Q: What does hybrid DFT (HSE06) give for HgCu2I5 (P1)?
A: The computed energy gap is 0.53 eV.

Task: estimate the DFT (r2SCAN) result for LaPt2Ag2 (I4/mmm).
Answer: mean atomic volume 20.9 A^3/atom